Simulation summary

- HfZrO4 [Pc], W_Hf-V_O associate, polar o-phase, (001) planes stacked Hf/Zr/Hf/Zr, q = +1, spin state S = 1/2, O site with a first shell of 2 Hf + 2 Zr at d_avg = 2.19 Å, local symmetry ~C1: PBEsol on HSE06 geometries N↑ − N↓ summed over all Hf atoms 0.02 electrons, N↑ − N↓ summed over all O atoms 0.23 electrons, N↑ − N↓ summed over all W atoms 0.70 electrons, N↑ − N↓ summed over all Zr atoms 0.05 electrons
- monoclinic HfO2, technetium-on-hafnium substitution, spin-3/2 center with charge 0 and roughly C1 symmetry: PBEsol on HSE06 geometries N↑ − N↓ summed over all Hf atoms 0.08 electrons, N↑ − N↓ summed over all O atoms 0.65 electrons, N↑ − N↓ summed over all Tc atoms 2.27 electrons
- HfSiO4 [I41/amd], N on O's site next to P on Si's site, charge -1, spin 1/2, about C1 symmetry: r2SCAN on HSE06 geometries (remark: this charge is never the stable one) N↑ − N↓ summed over all Hf atoms 0.72 electrons, N↑ − N↓ summed over all N atoms 0.00 electrons, N↑ − N↓ summed over all O atoms 0.24 electrons, N↑ − N↓ summed over all P atoms 0.01 electrons, N↑ − N↓ summed over all Si atoms 0.03 electrons